DFT results

Formula  Symmetry  System  Method  Remark  Result
MgZrFe4  F-43m  -  EAM (force field)  without LO-TO splitting  highest zone-center phonon frequency 376 cm-1
Al2AsSb  P3m1  +1% biaxial strain in the (0001) plane, other dimensions held  LDA+SOC  -  energy relative to the unstrained cell 2.288 meV/atom; mean in-plane stress, positive in tension 1.472 GPa